Crystal  Space group  Case  Method  Remark  Result
single bismuth adatom on the silicon (100)-(2×1) surface with one chlorine atom bonded to every dimer atom  -  -  r2SCAN+rVV10  this method missed its lab check on barriers; the adatom is metastable, as it's lower once it enters or rearranges the surface  hopping diffusion barrier in the easiest direction 0.035 eV; hopping diffusion barrier in the second easiest direction 0.050 eV
the reaction CH3NH2* → CH3NH* + H* on Al-terminated NiAl(100)  -  -  RPBE//rev-vdW-DF2  -  activation barrier from the adsorbed reactant 0.92 eV; energy of the transition state relative to the gas-phase reactant -0.01 eV
amorphous phase of In-Ga-Zn-O with 2:3:1 cation stoichiometry  -  O atom (bonded to 1 In, 1 Ga and 1 Zn; 3.59 Å from the defect) at an O vacancy holding one H (charge +1; as H on metal; the missing O was bonded to 2 In and 1 Ga; nearest metals Ga at 1.9 Å, In at 1.9 Å, In at 2.5 Å, Ga at 2.9 Å and Zn at 3.0 Å)  r2SCAN  not checked against measurements; a learned potential made the glass; without the cell's charged background, about 0.2 eV higher per unit of positive charge; with the core hole its sign may differ  initial-state O 1s binding-energy shift (relative to its element's mean in the defect-free film) 0.08 eV; initial-state O 1s binding-energy shift (relative to the same atom without the defect) 0.14 eV
4H-silicon carbide  -  Ir dopant on a Si site (Ir_Si), 4H polytype, charge 0, spin 1/2, on the hexagonal site of Si, about Cs symmetry, nucleus: Si with 4 C at 1.88 to 1.90 Å, 3.1 Å from the atom with the most spin, mean of 2 alike  HSE06  -  net spin on the atom (in its Voronoi cell) 0.007 electrons; net s spin on the atom (in its PAW sphere) 0.001 electrons; net p spin on the atom (in its PAW sphere) 0.002 electrons
Ni3Si  Pm-3m  Hf migration by the vacancy mechanism, starting from Hf on Ni's site and a vacancy of Ni, whose lowest pair has Hf moved to Si's site  RPBE on r2SCAN geometries  not checked against measurements; an upper bound; activation energies built on it missed their lab check  migration barrier (in all three dimensions) 0.99 eV; top of the highest hop in which the guest moves (above the lowest guest-vacancy pair) 0.07 eV
V_S near the interface of amorphous SiO₂ deposited on monolayer MoS₂  -  1.5 Å into the monolayer MoS2 from interface 1, at a site bonded to 3 Mo  HSE06+D3(BJ)  one site in one model  net spin moment (charge state +1) 1 μB; shortest distance across the vacancy, Mo-Mo (charge state +1) 3.19 Å; largest Hirshfeld spin of one atom, on Mo (charge state +1) 0.25 μB
amorphous Ga2O3  -  O atom (bonded to 3 Ga at 1.82 to 1.98 Å) (the higher in coupling of 2 such), defect-free, quenched sample 5  r2SCAN  such values missed their lab check; a learned potential made the glass; the sign means little, as η is near 1  quadrupole coupling C_Q of ¹⁷O 5.20 MHz; field-gradient asymmetry η 0.90
gaseous SiH(OEt)2  -  name: diethoxohydridosilicon  G0W0@ωB97X-D3(BJ)//ωB97X-D3(BJ)  not checked against measurements  binding energy of occupied level 7 (counted from the highest, with levels of like energy grouped) 12.1 eV; binding energy of occupied level 8 (counted from the highest, with levels of like energy grouped) 13.0 eV; binding energy of occupied level 9 (counted from the highest, with levels of like energy grouped) 13.4 eV; binding energy of occupied level 10 (counted from the highest, with levels of like energy grouped) 13.7 eV; binding energy of occupied level 11 (counted from the highest, with levels of like energy grouped) 14.3 eV; binding energy of occupied level 12 (counted from the highest, with levels of like energy grouped) 14.4 eV
intermediate 2 of Si-O bond cleavage of SiF₃-OSiH₃, a cluster model of SiO₂, by H₂O₂ in water with the O-O bond of H₂O₂ kept intact  -  3 further explicit waters, etchant at 1 mol/L, associative path; at this point: adduct  B3LYP-D4/C-PCM  -  Si-O distance (bond to the leaving group) 1.669 Å
monoclinic ZrO2  P21/c  Mn on Zr's site, charge +2, spin 1/2, about C1 symmetry, nucleus: O with 3 Zr at 2.06 to 2.14 Å, 5.3 Å from the atom with the most spin  DD-PBE0 on HSE06 geometries  the ground state is unsure; may be spin-contaminated  isotropic ¹⁷O hyperfine coupling a 9.71 MHz; axial ¹⁷O hyperfine coupling b (A∥ = a + 2b) 12.7 MHz; quadrupole coupling eQVzz/h of ¹⁷O -0.69 MHz; net spin on the atom (in its Voronoi cell) -0.076 electrons
alpha-Al2O3  R-3c  C on O's site next to F on O's site, charge -3  r2SCAN  such values missed their lab check, which had only other elements  initial-state Al 2p binding-energy shift from the perfect crystal (one atom 0.7 Å from the defect's centre) -2.07 eV; initial-state Al 2p binding-energy shift from the perfect crystal (one atom 2.0 Å from the defect's centre) -1.87 eV; initial-state Al 2p binding-energy shift from the perfect crystal (one atom 2.5 Å from the defect's centre) -1.84 eV; initial-state Al 2p binding-energy shift from the perfect crystal (one atom 2.6 Å from the defect's centre) -1.32 eV; initial-state Al 2p binding-energy shift from the perfect crystal (one atom 2.8 Å from the defect's centre) -1.98 eV; initial-state Al 2p binding-energy shift from the perfect crystal (one atom 3.1 Å from the defect's centre) -1.80 eV
normal-density SiO₂ continuous random network generated by bond switching  -  reaction Si-O + HCl → Si-Cl + H-O of one molecule with one Si-O bond, at one 1.64 Å bond picked for a low transition state, with the attacked Si bonded to 4 O, and the leaving O to 2 Si at an angle of 113° to the bond  rev-vdW-DF2 on r2SCAN+rVV10 geometries  not checked against measurements; the glass is a bond-switching model  energy of the molecule beside the bond before it reacts (relative to the free gas and the empty glass) -0.25 eV
reaction in which OH⁻ cleaves the Ta–N bond of TaO(OH)₂-NHTaO(OH)₂, a model fragment of an oxidised tantalum nitride surface, in an aqueous medium  -  3 further explicit waters, etchant at 1 mol/L, hydrolysis  PBE0-D3(BJ)/SMD//B3LYP-D4  this method missed its lab check; the change with temperature is unreliable; the metal has fewer neighbors than in many solids, so may react far more easily than its film; the metal may hold too few waters; ωB97M-V's barriers on metals are below measured ones; forms with a further bridge, which can be much lower, were left out  log10 of the Eyring rate per bond in s⁻¹ (80 °C, 1 mol/L of etchant) 7.3
ScAl  Pm-3m  dissolved Ta, rich limits set by the pure elements or spontaneous vacancies, ignoring other compounds  RPBE on r2SCAN geometries  the same calculation in r2SCAN missed its lab check  equilibrium activation energy of diffusion by Sc vacancies, from its most stable site (Sc-rich) 4.13 eV; equilibrium activation energy of diffusion by Sc vacancies, from its most stable site (Al-rich) 1.61 eV
gas-phase abstraction Cu(Me-amd) + OH → Cu(CH₃NC(CH₂)NCH₃) + H₂O  -  Me-amd: N,N'-dimethylacetamidinate  PBE0-D3(BJ)//ωB97X-D3(BJ)  the same calculation in ωB97M-V missed its lab check on transition metals' reaction enthalpies  reaction enthalpy at 298 K -89.4 kJ/mol
α-gallium nitride  -  vacancy-Ge pair (V_N–Ge_Ga), net spin 0 μB at charge +2 and 1 μB at charge +1, in a metastable form at charge +1  HISS  the pair isn't bound at some charges; such barriers missed their lab check, and real ones can be far lower  Marcus capture barrier (electron capture at charge +2) 0.06 eV; classical capture barrier from the configuration-coordinate curves (hole capture at charge +1) 1.55 eV; Marcus capture barrier (hole capture at charge +1) 1.07 eV